When GaMoMg14 (Amm2, no. 38) is calculated with DFT (r2SCAN), the D(E) averaged from about 0.4 eV below to about 0.4 eV above EF is 0.509 states/eV per atom.
When the Sn2AgPd2(11-20) surface (P3m1, no. 156) (film 8.9 angstroms in thickness) is calculated with DFT (PBEsol), the workfunction is 4.6 eV.
We ran PET-OMat-S (machine-learned potential) on In5P3As2 (R3m) and found that its K0 is 53 GPa.
We ran hybrid DFT (HSE06) on Si substituting for In (next to 1 In and 3 Se) in In2SeS (P-6m2) (under +0.8% of biaxial strain in the (0001) plane, 25% Si) (remark: doubtful: the step to a band edge, which was taken from another method's bands, may not hold here) and found that its calculated HOMO-LUMO energy gap ΔEHL is 0.000 eV.
We ran DFT (PBEsol) on the (11-20) surface of LuLa (P-6m2) (5.3 Å film) (remark: doubtful) and found that its D(E) averaged from about 0.2 eV below to about 0.2 eV above EF is 1.929 states/eV per atom.
When a sheet of Hf2PSeSCl is calculated with DFT (PBEsol), the ΔE_mix vs. isostructural 2D Hf2PS2Cl and 2D Hf2PSe2Cl is -0.931 meV per atom.
We ran DFT (PBEsol) on the HfTiCN(11-20) surface (R3m, no. 160) (film 6.3 angstroms in thickness) and found that its average distance from each atom to its closest neighbor is 2.028 Å, its slab thickness between the outermost nuclei is 4.694 Å and its shortest nearest-neighbor distance is 1.967 Å.
When SnGe2Si11C2 (Cm, no. 8) is calculated with DFT (PBEsol), the D_calc is 3.402 g/cm³, the average distance from each atom to its closest neighbor is 2.158 Å, the unit-cell parameter a is 25.48 Å, the b-axis length is 3.647 Å, the c lattice constant is 6.475 Å and the angle between the a and c axes of the conventional cell is 104.4 deg.
We ran DFT (PBE) on GaAl2P2As (Imm2) and found that its unit-cell parameter a is 3.950 Å, its b-axis length is 11.84 Å, its c lattice constant is 5.576 Å, its D_calc is 3.318 g/cm³, its average distance from each atom to its closest neighbor is 2.399 Å and its shortest nearest-neighbor distance is 2.385 Å.
When the Al2GaPAs2(11-20) surface (P3m1, no. 156) (film 4.0 angstroms in thickness) is calculated with PBE+D3(BJ), the E_vac − E_VBM is 5.6 eV.
We ran DFT (PBE) on the Ni2GeSi(1 1 0) surface (Pmm2, no. 25) (film 6.8 angstroms in thickness) (remark: doubtful: it includes the strain energy of another functional's geometry) and found that its surface formation energy is 0.9 J/m^2.
When the CaSrSi(0 1 0) surface (Pnma, no. 62) (film 7.3 angstroms in thickness) is calculated with DFT (PBEsol), the surface formation energy is 0.8 J/m^2.